Computed values

P21212 Pd7Se4(010) on Fm-3m CaS(100)
functional: r2SCAN+rVV10
smallest cross-interface atomic separation: 2.35 Å
interface dipole Δ: 1.30 eV

Fm-3m AgBr(100) on C2221 BaNb2O6(021), fit 2
functional: r2SCAN+rVV10 with HSE06 band edges
valence band offset of AgBr with respect to BaNb$_{2}$O$_{6}$: 1.51 eV
conduction band offset of AgBr with respect to BaNb$_{2}$O$_{6}$: -0.888 eV

Cd$_{6}$OS$_{5}$ [P$\bar{4}$m2, #115]
functional: HSE06
electron Fermi-surface complexity factor calculated with the HSE06 hybrid functional: 0.9
HSE06 conduction-band effective mass in the light-mass direction: 0.18 m_e
largest principal electron effective mass (HSE06): 0.19 m_e
HSE06 minimum direct CB1–CB2 splitting near the CBM: 1.43 eV
assured n-type complexity factor calculated with the HSE06 hybrid functional: 0.9
assured electron density-of-states effective mass (HSE06): 0.17 m_e

rock-salt NaI(100)/cubic CdTe(100) interface, fit 2
functional: r2SCAN+rVV10 with HSE06 band edges
valence band offset of NaI with respect to CdTe: -1.63 eV
conduction band offset of NaI with respect to CdTe: 1.54 eV

cubic TiIr$_{3}$(100) deposited on hexagonal CaP(10$\bar{1}$0)
functional: r2SCAN+rVV10
remark: this method failed a lab check: work of separation
work of separation W$_{sep}$: 3.21 J m⁻²

PrIr3Ga2 [P6/mmm]
functional: r2SCAN
remark: 4f moments left out
net magnetization: 0.00 Bohr magnetons per atom

Im-3m Fe(100) on P4/mmm MnAl(001)
functional: r2SCAN+rVV10
smallest cross-interface atomic separation: 2.57 Å

Hf$_{6}$CoGeSb [P$\bar{6}$, #174]
functional: r2SCAN
ΔE$_{f}$: -0.52 eV atom⁻¹

α2-Ti$_{3}$Al(0001) deposited on trigonal MgBr$_{2}$(0001)
functional: r2SCAN+rVV10
remark: this method failed a lab check: work of separation
work of separation W$_{sep}$: 0.240 J m⁻²

Fm-3m SrS(100) on Fm-3m CsF(100)
functional: r2SCAN+rVV10
work of separation W$_{sep}$: 0.606 J m⁻²
smallest cross-interface atomic separation: 2.62 Å
interface dipole Δ: 2.74 eV

cubic Fe(110)/rhombohedral B$_{6}$As(01$\bar{1}$2)
functional: r2SCAN+rVV10 with HSE06 band edges
remark: this method failed a lab check: a barrier's change between two metals on one substrate
Schottky barrier Φ$_{n}$: 1.30 eV
Schottky barrier Φ$_{p}$: 2.09 eV

fcc Cu(100) deposited on tetragonal SnF$_{4}$(001)
functional: r2SCAN+rVV10
smallest cross-interface atomic separation: 2.16 Å
interface dipole Δ: -2.34 eV

tetragonal SrHCl(001) deposited on tetragonal Rb$_{2}$HgO$_{2}$(001), fit 2
functional: r2SCAN+rVV10
work of separation W$_{sep}$: 0.159 J m⁻²
smallest cross-interface atomic separation: 3.35 Å
interface dipole Δ: 0.108 eV

R-3c Fe2O3(0001) on Fm-3m Na2Te(111)
functional: r2SCAN+rVV10
work of separation W$_{sep}$: 1.59 J m⁻²
smallest cross-interface atomic separation: 2.34 Å
interface dipole Δ: 1.93 eV

hexagonal ZnS(10$\bar{1}$0) [4H polytype]/trigonal HfS$_{2}$(0001) interface
functional: r2SCAN+rVV10 with HSE06 band edges
valence band offset of ZnS with respect to HfS$_{2}$: 0.546 eV
conduction band offset of ZnS with respect to HfS$_{2}$: 2.14 eV

cubic CdSe(110)/tetragonal LaOBr(001) interface
functional: r2SCAN+rVV10 with HSE06 band edges
valence band offset of CdSe with respect to LaOBr: 1.65 eV
conduction band offset of CdSe with respect to LaOBr: -1.98 eV

ZrSi2-type HfGe$_{2}$(001) deposited on β-BaO$_{2}$H$_{2}$(10$\bar{1}$)
functional: r2SCAN+rVV10
remark: this method failed a lab check: work of separation
work of separation W$_{sep}$: 1.06 J m⁻²

In0.5625Al0.0625Ga0.375As/Al0.3125Ga0.6875As0.8125Sb0.1875 on InP(001)
functional: HSE06 with spin–orbit coupling
conduction band offset of Al$_{0.3125}$Ga$_{0.6875}$As$_{0.8125}$Sb$_{0.1875}$ with respect to In$_{0.5625}$Al$_{0.0625}$Ga$_{0.375}$As: 0.540 eV
valence band offset of In$_{0.5625}$Al$_{0.0625}$Ga$_{0.375}$As with respect to Al$_{0.3125}$Ga$_{0.6875}$As$_{0.8125}$Sb$_{0.1875}$: -0.157 eV
calculated bandgap of In$_{0.5625}$Al$_{0.0625}$Ga$_{0.375}$As: 0.691 eV
calculated bandgap of Al$_{0.3125}$Ga$_{0.6875}$As$_{0.8125}$Sb$_{0.1875}$: 1.07 eV

rutile RuO$_{2}$(101) deposited on tetragonal GeO$_{2}$(101)
functional: r2SCAN+rVV10
remark: this method failed a lab check: work of separation
work of separation W$_{sep}$: 3.79 J m⁻²

cubic AgBr(100) deposited on monoclinic Al$_{2}$O$_{3}$(100)
functional: r2SCAN+rVV10
work of separation W$_{sep}$: 0.424 J m⁻²
smallest cross-interface atomic separation: 3.02 Å
interface dipole Δ: 0.0570 eV

Os on In2AsP(001)
functional: r2SCAN with HSE06 band edges
remark: this method failed a lab check: a barrier's change between two contacts on one III–V crystal; this method failed a lab check: a barrier's change between two nitrides or other such compounds on Si or Ge
Schottky barrier Φ$_{n}$: -0.0205 eV
Schottky barrier Φ$_{p}$: 0.771 eV

Fd-3m Gd2Ti2O7(100) on I41/a HfGeO4(001)
functional: r2SCAN+rVV10
work of separation W$_{sep}$: 1.71 J m⁻²
smallest cross-interface atomic separation: 2.08 Å
interface dipole Δ: -0.302 eV

GaAs(110)/Ru$_{2}$Si interface
functional: r2SCAN
interface energy: 0.524 J m⁻²

R-3m Ti5Al2C3(0001) on Fm-3m SrO(100)
functional: r2SCAN+rVV10
smallest cross-interface atomic separation: 1.90 Å
interface dipole Δ: 3.61 eV

W(110)/MgWO$_{4}$(010)
functional: r2SCAN+rVV10
interlayer distance at the interface: 1.65 Å

Fm-3m NaH(100) on P21/c ZrO2(11-1)
functional: r2SCAN+rVV10 with HSE06 band edges
valence band offset of NaH with respect to ZrO$_{2}$: 0.616 eV
conduction band offset of NaH with respect to ZrO$_{2}$: 0.310 eV

tetragonal Ti$_{5}$Se$_{4}$(100) deposited on cubic ZnSe(110)
functional: r2SCAN+rVV10
smallest cross-interface atomic separation: 2.86 Å
interface dipole Δ: -0.821 eV

Tl$_{3}$Cd$_{8}$In$_{2}$Te$_{5}$F$_{11}$ [P$\bar{4}$m2, #115], carriers: holes
functional: HSE06
smallest principal hole effective mass (HSE06): 0.65 m_e
assured HSE06 hole DOS effective mass: 1.96 m_e
valence band complexity factor N$_{v}$*K* from HSE06: 4.8
assured hole Fermi surface complexity factor (HSE06): 1.7
smallest HSE06 direct gap between the top two valence bands near the band edge: 0.14 eV

bcc W(110) deposited on tetragonal YPO$_{4}$(110)
functional: r2SCAN+rVV10
remark: this method failed a lab check: work of separation
work of separation W$_{sep}$: 1.36 J m⁻²

HfS$_{2}$/WSeS heterobilayer
functional: r2SCAN+rVV10
interfacial binding energy (E$_{b}$): 15.6 meV/Å²
van der Waals gap: 3.34 Å
interface dipole Δ: 0.0207 eV

F-43m BeS(110) on R-3m KErTe2(10-14)
functional: r2SCAN+rVV10 with HSE06 band edges
remark: 4f levels left out
valence band offset of BeS with respect to KErTe$_{2}$: -1.88 eV
conduction band offset of BeS with respect to KErTe$_{2}$: 0.553 eV

BeZnGa$_{4}$SnGeP$_{8}$ [P$\bar{4}$2m, #111]
functional: DD-r2SCANH with spin-orbit coupling
E$_{g}$^dir − E$_{g}$ (DD-r2SCANH): 0.08 eV